Calculated properties

At the r2SCAN+U level, CsRbNi2F6 (space group Fm-3m) shows an energy of formation of -2.60 eV per atom.
At the r2SCAN+U level, NiMnFe2O6 (space group R3) shows an energy of formation of -1.66 eV per atom.
At the r2SCAN+rVV10 level, K2OsBr6 (space group P21/c) shows an energy of formation of -1.05 eV per atom.
According to r2SCAN+rVV10, KPbBrF2 (space group I4mm) has an energy of formation of -2.37 eV per atom.
According to r2SCAN+D4, tetradymite-type Sb2Te2Se (space group R-3m) has an energy of formation of -0.19 eV per atom.
At the r2SCAN+U level, Rb2CrO3 (space group C2/c) shows an energy of formation of -1.99 eV per atom.
At the rev-vdW-DF2 level, CuBr3 (space group P3121) shows an energy of formation of -0.07 eV per atom.
According to r2SCAN+rVV10, LiMg5NiMnO8 (space group Immm) has an energy of formation of -2.58 eV per atom.
At the r2SCAN+U level, MnFeSiO4 (space group Ima2) shows an energy of formation of -2.33 eV per atom.
According to r2SCAN+rVV10, CrMoCCl2 (space group P2/m) has an energy of formation of -0.76 eV per atom.
At the r2SCAN+rVV10 level, Cs2SiN2 (space group Ibam) (NSP calculation) shows an energy of formation of -0.70 eV per atom.
At the r2SCAN+rVV10 level, SnGe2Br4 (space group P-3m1) shows an energy of formation of -0.55 eV per atom.
At the DFT (PBE) level, alpha-KO2 (space group I4/mmm) shows an energy of formation of -0.86 eV per atom. Experiment gives it a formation enthalpy of -284.5 kJ/mol (tetragonal, 298 K).
At the DFT (r2SCAN) level, CeNi2B2C (space group I4/mmm) shows an energy of formation of -0.51 eV per atom.
At the r2SCAN+U level, Fr2CoO3 (space group C2/m) shows an energy of formation of -1.31 eV per atom.
At the DFT (r2SCAN) level, RhRuTcO6 (space group P42nm) shows an energy of formation of -1.31 eV per atom.